Calculated properties

monoclinic hafnium(IV) oxide, Ta–Sr defect pair (Ta$_{\mathrm{Hf}}$–Sr$_{\mathrm{Hf}}$), charge 0, spin 1/2, about C1 symmetry, nucleus: Hf with 7 O at 2.02 to 2.46 Å, 2.03 Å from the atom with the most spin; hybrid DFT (HSE06) (remark: the isotropic part lacks core polarization); isotropic component of the ¹⁷⁷Hf hyperfine tensor -23.9 MHz; ¹⁷⁷Hf dipolar HFC A$_{dip}$ (A∥ = A$_{iso}$ + 2A_dip) -0.90 MHz
silicon(IV) oxide, recoiling Si atom, low-quartz structure, supercell of 180 atoms at 0 K, struck atom bound to 4 O and launched with 56.3 eV along [0.27 -1 0.73 -0.64], 49° from the vector to a bonded atom, O at forward distance 3.3 Å and lateral offset 1.2 Å, one simulation; r2SCAN molecular dynamics; number of O lattice sites left unoccupied 0.00; number of Si lattice sites left unoccupied 1; final N$_{int}$ + N$_{off}$-site + N$_{antisite}$ 6; like-atom replacement count 0.00; final PKA distance d$_{final}$ from its starting site 5.9 Å